| Crystal | Symmetry | System | Functional | Bader charge of Se (ground state) [e] | Change in the Bader charge of Se (from the perfect crystal) [e] |
|---|---|---|---|---|---|
| zinc-blende ZnSe | F-43m | H(i)–In(Zn) center, charge 0, atom: Se with 3 Zn at 2.46 Å and 1 In at 2.84 Å, 2.8 Å from the defect | r2SCAN | -0.81 | -0.01 |